Calculated properties

compound  symmetry  method  result
LaFeGeSi  P21/m  r²SCAN  avg. Bader charge (La) 1.46 e; avg. Bader charge (Fe) -0.18 e; avg. Bader charge (Ge) -0.88 e; avg. Bader charge (Si) -0.40 e
YMg11In  C2/m, no. 12  r²SCAN  avg. Bader charge (Y) 1.34 e; avg. Bader charge (Mg) 0.76 e; avg. Bader charge (In) -4.80 e
C7H11CuI2N2  C2/m, no. 12  r²SCAN+rVV10  avg. Bader charge (N) -1.33 e; avg. Bader charge (H) 0.17 e; avg. Bader charge (Cu) 0.37 e; avg. Bader charge (C) 0.21 e; avg. Bader charge (I) -0.54 e
Cs2Th2S5  Cmce, no. 64  r²SCAN+rVV10  avg. Bader charge (Cs) 0.80 e; avg. Bader charge (Th) 2.35 e; avg. Bader charge (S) -1.26 e
CaIr2GaSi  P4/nmm, no. 129  r²SCAN  avg. Bader charge (Ca) 1.44 e; avg. Bader charge (Ir) -1.62 e; avg. Bader charge (Ga) 0.49 e; avg. Bader charge (Si) 1.31 e
C16H20INO2  P-1, no. 2  r²SCAN+rVV10  avg. Bader charge (C) 0.12 e; avg. Bader charge (H) 0.12 e; avg. Bader charge (O) -1.18 e; avg. Bader charge (N) -1.32 e; avg. Bader charge (I) -0.71 e
LaPt3Au2  P6/mmm  r²SCAN  avg. Bader charge (La) 1.84 e; avg. Bader charge (Pt) -0.40 e; avg. Bader charge (Au) -0.32 e
Sr4CuMn2O9  P1, no. 1  r²SCAN+U  avg. Bader charge (Sr) 1.61 e; avg. Bader charge (Cu) 1.06 e; avg. Bader charge (Mn) 1.94 e; avg. Bader charge (O) -1.27 e
FrCr(SeO4)2  R-3, no. 148  r²SCAN+U  avg. Bader charge (Fr) 0.94 e; avg. Bader charge (Cr) 1.99 e; avg. Bader charge (Se) 3.00 e; avg. Bader charge (O) -1.11 e
Pd13S3  Fd-3m  r²SCAN  avg. Bader charge (Pd) 0.06 e; avg. Bader charge (S) -0.26 e
chalcopyrite copper aluminum diselenide  -  r²SCAN  avg. Bader charge (Cu) 0.42 e; avg. Bader charge (Al) 2.21 e; avg. Bader charge (Se) -1.31 e
Sc3Ag  Imma, no. 74  r²SCAN  avg. Bader charge (Ag) -2.83 e
Ta3Mo2Cr  Cmmm, no. 65  r²SCAN  avg. Bader charge (Ta) 0.49 e; avg. Bader charge (Mo) -0.65 e; avg. Bader charge (Cr) -0.16 e
RbLiCrO4  P31c, no. 159  r²SCAN  avg. Bader charge (Rb) 0.90 e; avg. Bader charge (Li) 0.90 e; avg. Bader charge (Cr) 2.19 e; avg. Bader charge (O) -1.00 e
Ti3Cu4Ge4  Immm, no. 71  r²SCAN  avg. Bader charge (Ti) 1.35 e; avg. Bader charge (Cu) -0.23 e; avg. Bader charge (Ge) -0.79 e
Pd5Ga6  Immm  r²SCAN  avg. Bader charge (Pd) -0.59 e; avg. Bader charge (Ga) 0.49 e
PtAl4Ge  P4/mmm, no. 123  r²SCAN  avg. Bader charge (Pt) -4.75 e; avg. Bader charge (Al) 1.85 e; avg. Bader charge (Ge) -2.64 e
Ba3Ir4Si16  I4/mmm, no. 139  r²SCAN  avg. Bader charge (Ba) 1.24 e; avg. Bader charge (Ir) -2.04 e; avg. Bader charge (Si) 0.28 e
C6H10N3O11P2Tb  C2/c, no. 15  r²SCAN+rVV10  avg. Bader charge (Tb) 2.37 e; avg. Bader charge (C) 0.52 e; avg. Bader charge (P) 3.68 e; avg. Bader charge (O) -1.21 e; avg. Bader charge (N) -0.57 e; avg. Bader charge (H) 0.22 e
Gd(NO3)3  P2_1/c, no. 14  r²SCAN+rVV10  avg. Bader charge (Gd) 2.28 e; avg. Bader charge (N) 0.90 e; avg. Bader charge (O) -0.55 e
LaNiP  I4_1md, no. 109  r²SCAN  avg. Bader charge (La) 1.55 e; avg. Bader charge (Ni) -0.32 e; avg. Bader charge (P) -1.23 e
BaIn2F8  C2/m  r²SCAN  avg. Bader charge (Ba) 1.75 e; avg. Bader charge (In) 2.23 e; avg. Bader charge (F) -0.78 e
ScNb3Fe8  R3m, no. 160  r²SCAN  avg. Bader charge (Sc) 1.49 e; avg. Bader charge (Nb) 0.78 e; avg. Bader charge (Fe) -0.48 e
plutonium trifluoride  P6_3/mmc, no. 194  r²SCAN+U  avg. Bader charge (Pu) 2.38 e; avg. Bader charge (F) -0.79 e